With r2SCAN+SOC, we obtain for TaAu (P4/nmm, tetragonal) a Fermi velocity averaged over the Fermi surface of 5.318 10⁵ m/s. With HSE06 hybrid DFT, we obtain for YNiZnSi2 (I-4m2, tetragonal) a density of states N(E) averaged over approximately EF ± 0.2 eV of 0.176 states/eV per atom, an isotropic shear modulus μ (Hill approximation) of 80.30 GPa, an E_VRH of 197.8 GPa, a second-order elastic constant C11 of 209.2 GPa, a second-order elastic constant C12 of 71.39 GPa and a second-order elastic constant C13 of 78.50 GPa. With HSE06 hybrid DFT, we obtain for Cd2GeSiAs4 (I-4) an a of 5.952 Å, a lattice constant c of 11.14 Å, a mass density of 5.263 g cm⁻³, a mean NN distance of 2.448 Å, a shortest Cd–X distance (X in the first shell) of 2.649 Å and a longest Cd–neighbour distance in the first coordination sphere of 2.654 Å. With DFT (PBEsol), we obtain for Rb2KTlI4 (P2/m) an atomic volume of 45 A^3/atom.